NiPt₂Sc in I4/mmm; r2SCAN meta-GGA; ΔHf: -0.83 eV per atom
CuF₆K₃ in P1̄; r2SCAN meta-GGA; n-type DOS effective mass: 35 mₑ; NC (300 K): 5.2e+21 cm⁻³; energy offset of the next same-spin conduction band: 0.00 eV; valence-band density-of-states effective mass: 40 mₑ; effective valence band density of states (300 K): 6.3e+21 cm⁻³; E(VB) − E(VB−1) in the spin channel of the valence-band maximum: 0.00 eV
AuGa₂LaZn in I4̄m2; r2SCAN meta-GGA; N(EF): 0.34 per eV per atom
CeCl₈InK₂ in P2/m; r2SCAN+U shifted to the HSE06 gap; direct absorption onset at α = 1 μm⁻¹: 5.56 eV; calculated absorption onset energy minus bandgap: 1.81 eV; direct absorption onset at α = 10 μm⁻¹: 6.40 eV; direct-transition absorption coefficient α(589 nm): 0.00 per μm; ideal solar cell efficiency η (thickness L = 0.5 μm, direct absorption): 0.0 %
β-Br₈Nb₃; r2SCAN+rVV10; maximum spin moment within an atomic sphere: 0.17 μ_B
NiPdTa in Cmcm; r2SCAN meta-GGA; reflectivity at 450 nm: 51 %; reflectivity at 550 nm: 53 %; reflectivity at 633 nm: 52 %; reflectivity at 650 nm: 52 %
La3Ge3Cl2 in C2/m; r2SCAN+rVV10; interband contribution to ε2 at 0.5 eV: 17; interband contribution to ε2 at 0.75 eV: 11; interband contribution to ε2 at 1 eV: 9.8; interband contribution to ε2 at 1.25 eV: 7.4; interband contribution to ε2 at 1.5 eV: 6.9; interband contribution to ε2 at 2 eV: 9.5
Ac₃As₂Se in Immm; r2SCAN+rVV10; L* (CIELAB colour): 57; CIE 1976 a* coordinate: -3; CIE 1976 b* coordinate: -1; chroma in the CIE L*a*b* colour space: 3